RPBE on rescaled r2SCAN geometries gives a free-standing 0.73 nm thick (11-20) film of WC (P-6m2) (5 atomic layers) (remark: functionals differ widely on its moments) a largest atomic magnetic moment of 0.00 μB.

r2SCAN meta-GGA predicts that a freestanding NW (wire axis ∥ [110], D = 0.61 nm) of nickel monoaluminide (NiAl) (Pm-3m) (wire stoichiometry Al5Ni5, 10 atoms in the 1D unit cell) (remark: magnetic here, unlike the bulk, perhaps spuriously; functionals differ widely on its moments; its moments gain little, and may vanish with more k-points) has a largest atomic magnetic moment of 0.22 μB, a lowest atomic magnetic moment (negative if opposed to the largest) of 0.00 μB and a net sum of the atomic magnetic moments (per 10-atom cell) of 0.60 μB.

PBEsol on rescaled r2SCAN geometries gives a freestanding NW (wire axis ∥ [100], D = 1.08 nm) of cobalt monosilicide (CoSi) (P213) (wire stoichiometry Co19Si19, 38 atoms in the 1D unit cell) (remark: functionals differ widely on its moments) a largest atomic magnetic moment of 0.35 μB, a lowest atomic magnetic moment (negative if opposed to the largest) of -0.02 μB and a net sum of the atomic magnetic moments (per 38-atom cell) of 1.82 μB.

r2SCAN meta-GGA gives an isolated 1.16 nm thick (100) slab of tantalum monophosphide (TaP) (I41md) (7 monolayers) (remark: magnetic here, unlike the bulk, perhaps spuriously) a largest atomic magnetic moment of 0.26 μB, a lowest atomic magnetic moment (negative if opposed to the largest) of -0.06 μB and a net sum of the atomic magnetic moments (per 28-atom cell) of 0.47 μB.

PBEsol on rescaled r2SCAN geometries gives a free-standing 0.67 nm thick (111) film of Ta (Im-3m) (7 atomic layers) (remark: functionals differ widely on its moments) a largest atomic magnetic moment of 0.00 μB.

r2SCAN meta-GGA predicts that a free-standing 0.82 nm diameter [110] nanowire of Ir (Fm-3m) (10 atoms per repeat) (remark: magnetic here, unlike the bulk, perhaps spuriously; functionals differ widely on its moments) has a largest atomic magnetic moment of 0.57 μB, a lowest atomic magnetic moment (negative if opposed to the largest) of 0.06 μB and a net sum of the atomic magnetic moments (per 10-atom cell) of 2.82 μB.

r2SCAN meta-GGA predicts that a freestanding NW (wire axis ∥ [111], D = 1.06 nm) of elemental rhodium (Rh) (Fm-3m) (42 atoms per unit cell) (remark: magnetic here, unlike the bulk, perhaps spuriously; functionals differ widely on its moments) has a largest atomic magnetic moment of 1.18 μB, a lowest atomic magnetic moment (negative if opposed to the largest) of -1.10 μB and a net sum of the atomic magnetic moments (per 42-atom cell) of 5.44 μB.

PBEsol on rescaled r2SCAN geometries gives a freestanding NW (wire axis ∥ [100], D = 0.46 nm) of moly disilicide (MoSi2) (I4/mmm) (wire stoichiometry Mo2Si2, 4 atoms in the 1D unit cell) (remark: functionals differ widely on its moments) a largest atomic magnetic moment of 0.00 μB.

r2SCAN meta-GGA predicts that a freestanding NW (wire axis ∥ [100], D = 1.02 nm) of niobium monoarsenide (NbAs) (I41md) (wire stoichiometry Nb8As8, 16 atoms in the 1D unit cell) (remark: partly reconstructed from the ideal cut; magnetic here, unlike the bulk, perhaps spuriously) has a largest atomic magnetic moment of 1.06 μB, a lowest atomic magnetic moment (negative if opposed to the largest) of -0.13 μB and a net sum of the atomic magnetic moments (per 16-atom cell) of 1.88 μB.

RPBE on rescaled PBEsol geometries predicts that a free-standing 0.4 nm thick (110) film of CoAl (Pm-3m) (2 atomic layers) (remark: functionals differ widely on its moments) has a largest atomic magnetic moment of 0.72 μB, a lowest atomic magnetic moment (negative if opposed to the largest) of -0.02 μB and a net sum of the atomic magnetic moments (per 4-atom cell) of 1.40 μB.

RPBE on rescaled r2SCAN geometries gives an isolated 0.23 nm thick (110) slab of tungsten silicide (WSi2) (I4/mmm) (thickness of 1 atomic plane) a largest atomic magnetic moment of 1.44 μB, a lowest atomic magnetic moment (negative if opposed to the largest) of -0.04 μB and a net sum of the atomic magnetic moments (per 3-atom cell) of 1.36 μB.

RPBE on rescaled r2SCAN geometries gives a freestanding NW (wire axis ∥ [100], D = 0.59 nm) of titanium monosilicide (TiSi) (Pnma) (wire stoichiometry Ti6Si6, 12 atoms in the 1D unit cell) (remark: partly reconstructed from the ideal cut) a largest atomic magnetic moment of 0.89 μB, a lowest atomic magnetic moment (negative if opposed to the largest) of -0.80 μB and a net sum of the atomic magnetic moments (per 12-atom cell) of 1.34 μB.

PBEsol on rescaled r2SCAN geometries gives a freestanding NW (wire axis ∥ [110], D = 0.49 nm) of titanium(III) nitride (TiN) (Fm-3m) (wire stoichiometry Ti3N3, 6 atoms in the 1D unit cell) a largest atomic magnetic moment of 0.48 μB, a lowest atomic magnetic moment (negative if opposed to the largest) of -0.03 μB and a net sum of the atomic magnetic moments (per 6-atom cell) of 0.91 μB.

r2SCAN meta-GGA gives a freestanding NW (wire axis ∥ [110], D = 0.62 nm) of cobalt disilicide (CoSi2) (Fm-3m) (wire stoichiometry Co3Si6, 9 atoms in the 1D unit cell) (remark: magnetic here, unlike the bulk, perhaps spuriously; functionals differ widely on its moments; another spin state competes) a largest atomic magnetic moment of 0.80 μB, a lowest atomic magnetic moment (negative if opposed to the largest) of -0.01 μB and a net sum of the atomic magnetic moments (per 9-atom cell) of 1.81 μB.

RPBE on rescaled r2SCAN geometries predicts that a freestanding NW (wire axis ∥ [2-1-10], D = 1.14 nm) of tantalum(III) nitride (TaN) (P-6m2) (wire stoichiometry Ta14N14, 28 atoms in the 1D unit cell) has a largest atomic magnetic moment of 0.44 μB, a lowest atomic magnetic moment (negative if opposed to the largest) of -0.36 μB and a net sum of the atomic magnetic moments (per 28-atom cell) of 0.13 μB.

RPBE on rescaled PBEsol geometries predicts that a free-standing 0.73 nm thick (110) film of Co (Fm-3m) (6 atomic layers) has a largest atomic magnetic moment of 1.86 μB, a lowest atomic magnetic moment (negative if opposed to the largest) of 1.65 μB and a net sum of the atomic magnetic moments (per 6-atom cell) of 10.46 μB.

RPBE on rescaled r2SCAN geometries predicts that an isolated 0.41 nm thick (11-20) slab of osmium (Os) (P63/mmc) (3 monolayers) (remark: functionals differ widely on its moments) has a largest atomic magnetic moment of 0.00 μB.

r2SCAN meta-GGA gives an isolated 1.1 nm thick (100) slab of molybdenum (Mo) (Im-3m) (7-atomic-layer slab, ordered F adsorption on the top side at a coverage of 10.1 × 10¹⁴ atoms/cm²) (remark: its moments are unsure; a lower magnetic state may have been missed) a largest atomic magnetic moment of 0.00 μB.

RPBE on rescaled r2SCAN geometries gives an isolated 0.44 nm thick (101) slab of titanium trialuminide (Al3Ti) (I4/mmm) (D022 structure, 5 atomic layers, both faces Al-terminated and cut 0.87 Å above the next Al layer) (remark: functionals differ widely on its moments) a largest atomic magnetic moment of 0.28 μB, a lowest atomic magnetic moment (negative if opposed to the largest) of -0.01 μB and a net sum of the atomic magnetic moments (per 5-atom cell) of 0.26 μB.

r2SCAN meta-GGA predicts that a freestanding NW (wire axis ∥ [111], D = 0.49 nm) of columbium (Nb) (Im-3m) (3 atoms per unit cell) (remark: magnetic here, unlike the bulk, perhaps spuriously; functionals differ widely on its moments; another spin state competes) has a largest atomic magnetic moment of 0.11 μB, a lowest atomic magnetic moment (negative if opposed to the largest) of -0.10 μB and a net sum of the atomic magnetic moments (per 3-atom cell) of 0.09 μB.

PBEsol on rescaled r2SCAN geometries predicts that a freestanding NW (wire axis ∥ [100], D = 0.55 nm) of titanium disilicide (TiSi2) (Cmcm) (wire stoichiometry Ti2Si4, 6 atoms in the 1D unit cell) has a largest atomic magnetic moment of 0.25 μB, a lowest atomic magnetic moment (negative if opposed to the largest) of 0.00 μB and a net sum of the atomic magnetic moments (per 6-atom cell) of 0.48 μB.

r2SCAN meta-GGA predicts that brittle cleavage parallel to the (110) crystallographic plane of carbon (C) (Fd-3m) (split where the atomic layer spacing is 1.26 Å) has a largest atomic magnetic moment (at a rigid opening of 1.4 Å) of 0.32 μB, a largest atomic magnetic moment (at a rigid opening of 1.9 Å) of 0.40 μB, a largest atomic magnetic moment (at a rigid opening of 2.6 Å) of 0.42 μB, a largest atomic magnetic moment (at a rigid opening of 3.6 Å) of 0.42 μB and a largest atomic magnetic moment (rigidly separated, far apart) of 0.43 μB.

r2SCAN meta-GGA predicts that a free-standing 0.42 nm thick (0001) film of VSi2 (P6222) (2 atomic layers) (remark: magnetic here, unlike the bulk, perhaps spuriously) has a largest atomic magnetic moment of 1.88 μB, a lowest atomic magnetic moment (negative if opposed to the largest) of -1.88 μB and a net sum of the atomic magnetic moments (per 6-atom cell) of 0.00 μB.

r2SCAN meta-GGA predicts that cleavage fracture on a (111) plane decorated with Cr_Al substitutional defects in aluminium (Al) (Fm-3m) (chromium sheet concentration 3.63/nm², equivalent to 1 in every 4 primitive planar cells, neutral supercell, split at an interlayer distance of 2.30 Å) has a largest atomic magnetic moment (at a rigid opening of 0.25 Å) of 2.97 μB, a largest atomic magnetic moment (at a rigid opening of 0.45 Å) of 3.02 μB, a largest atomic magnetic moment (at a rigid opening of 0.5 Å) of 3.04 μB, a largest atomic magnetic moment (at a rigid opening of 0.65 Å) of 3.06 μB, a largest atomic magnetic moment (at a rigid opening of 0.9 Å) of 3.10 μB and a largest atomic magnetic moment (at a rigid opening of 1.4 Å) of 3.14 μB.